Simulation summary

trigonal PbCdSe2 [#156], keeping the PbCdS2 lattice by LDA → mean nearest-neighbour (NN) spacing 2.583 Å, mean radius of the first coordination shell around the selenium site 2.625 Å
triclinic ordered Si2.75Ge0.25N4 [#1], uniaxial ε_[001] = +2%, ε_⊥ = 0 by r2SCAN → mean nearest-neighbour (NN) spacing 1.739 Å, shortest N–X distance (X in the first shell) 1.721 Å, first-shell N bond distance (max.) 1.847 Å
orthorhombic ordered PbZr0.5Ti0.5O3 [#25], (100) plane strained biaxially by -2.25%, remaining dimensions unchanged by PBE → mean nearest-neighbour (NN) spacing 2.053 Å, shortest Pb–X distance (X in the first shell) 2.398 Å, first-shell Pb bond distance (max.) 2.629 Å
ordered SnS0.5Se0.5, sheet by LDA → mean nearest-neighbour (NN) spacing 2.603 Å, z_max − z_min of the atomic positions 2.819 Å, lattice parameter a 4.105 Å, b-axis lattice constant 8.195 Å, average of the 3 shortest interatomic distances from the Sn site 2.773 Å
monoclinic Ta2MoC3 [#12], uniaxial ε_[001] = +1.5%, ε_⊥ = 0 by r2SCAN → mean nearest-neighbour (NN) spacing 2.198 Å, shortest Ta–X distance (X in the first shell) 2.182 Å, first-shell Ta bond distance (max.) 2.268 Å
trigonal Sn5SiGe6 [#156], (11-20) plane strained biaxially by +3%, remaining dimensions unchanged by PBEsol → mean nearest-neighbour (NN) spacing 2.604 Å, shortest Si–X distance (X in the first shell) 2.572 Å, first-shell Si bond distance (max.) 2.652 Å
orthorhombic ordered Hf0.5Ti1.5N [#38], uniaxial ε_[010] = +1%, ε_⊥ = 0 by PBEsol → mean nearest-neighbour (NN) spacing 2.093 Å, shortest N–X distance (X in the first shell) 2.071 Å, first-shell N bond distance (max.) 2.192 Å
IrCo3Si4 [R3], +1.5% shear strain between [0001] and [1-100] by r2SCAN → mean nearest-neighbour (NN) spacing 2.321 Å, shortest Co–X distance (X in the first shell) 2.291 Å, first-shell Co bond distance (max.) 2.804 Å
IrPt2PdSi4 [Pm], +3% uniaxial strain along [001], other dimensions held by PBE → mean nearest-neighbour (NN) spacing 2.439 Å, shortest Ir–X distance (X in the first shell) 2.437 Å, first-shell Ir bond distance (max.) 3.034 Å
wurtzite CdTe, strained +2.25% in shear between [0001] and [1-100] by PBE → mean nearest-neighbour (NN) spacing 2.852 Å, shortest Te–X distance (X in the first shell) 2.851 Å, first-shell Te bond distance (max.) 2.861 Å
monoclinic Co2GeWO7 [#8], keeping the Co2SnWO7 lattice by PBEsol → mean nearest-neighbour (NN) spacing 1.825 Å, average of the 5 shortest interatomic distances from the Ge site 1.980 Å
orthorhombic ordered Zr0.25Ti0.75O2 [#21], uniaxial ε_[010] = +1.5%, ε_⊥ = 0 by PBE → mean nearest-neighbour (NN) spacing 1.961 Å, shortest Ti–X distance (X in the first shell) 1.931 Å, first-shell Ti bond distance (max.) 2.105 Å
rhombohedral ordered Mg0.5Zn0.5O [#160], (0001) plane strained biaxially by +3%, remaining dimensions unchanged by PBE → mean nearest-neighbour (NN) spacing 2.022 Å, shortest Zn–X distance (X in the first shell) 2.024 Å, first-shell Zn bond distance (max.) 2.055 Å
orthorhombic SiO2 [#33], strained +2.25% in shear between [100] and [010] by PBE → mean nearest-neighbour (NN) spacing 1.626 Å, shortest Si–X distance (X in the first shell) 1.625 Å, first-shell Si bond distance (max.) 1.628 Å
trigonal ordered In0.25Ga0.75Se0.75S0.25 [#156], (0001) plane strained biaxially by +2%, remaining dimensions unchanged by PBE+D3(BJ) → mean nearest-neighbour (NN) spacing 2.510 Å, shortest In–X distance (X in the first shell) 2.625 Å, first-shell In bond distance (max.) 2.627 Å
In2GeSiO7 [Cm], +4.5% shear strain between [100] and [010] by PBEsol → mean nearest-neighbour (NN) spacing 1.764 Å, shortest O–X distance (X in the first shell) 1.613 Å, first-shell O bond distance (max.) 1.762 Å
hexagonal TiTaSi2 [#187], (010) plane strained biaxially by -3.6%, remaining dimensions unchanged by PBEsol → mean nearest-neighbour (NN) spacing 2.566 Å, shortest Ta–X distance (X in the first shell) 2.620 Å, first-shell Ta bond distance (max.) 2.914 Å
trigonal FePt2 [#164], keeping the FeCo2 lattice by PBE → mean nearest-neighbour (NN) spacing 2.442 Å, average of the 12 shortest interatomic distances from the Pt site 2.533 Å
ZrNBr, sheet, isotropic in-plane strain of +2% by PBEsol → mean nearest-neighbour (NN) spacing 2.370 Å, z_max − z_min of the atomic positions 6.398 Å, shortest Zr–X distance (X in the first shell) 2.116 Å, first-shell Zr bond distance (max.) 2.168 Å
monoclinic HfTi5N6 [#12], (010) plane strained biaxially by +1.6%, remaining dimensions unchanged by LDA → mean nearest-neighbour (NN) spacing 2.101 Å, shortest Hf–X distance (X in the first shell) 2.174 Å, first-shell Hf bond distance (max.) 2.190 Å
W2MoS4Se2, sheet, +4% biaxial strain in its plane by PBEsol → mean nearest-neighbour (NN) spacing 2.449 Å, z_max − z_min of the atomic positions 3.210 Å, shortest Se–X distance (X in the first shell) 2.539 Å, first-shell Se bond distance (max.) 2.550 Å
ScB5P6 [P-62m], on the lattice of AlB5P6 by PBE+D3(BJ) → mean nearest-neighbour (NN) spacing 1.884 Å, average of the 3 shortest interatomic distances from the Sc site 2.303 Å
tetragonal Fe5Co4Ni [#123], (001) plane strained biaxially by +1%, remaining dimensions unchanged by PBEsol → mean nearest-neighbour (NN) spacing 2.437 Å, shortest Co–X distance (X in the first shell) 2.426 Å, first-shell Co bond distance (max.) 2.847 Å
hexagonal HfCrN2 [#187], keeping the HfWN2 lattice by PBEsol (remark: doubtful) → mean nearest-neighbour (NN) spacing 2.170 Å, average of the 6 shortest interatomic distances from the Cr site 2.106 Å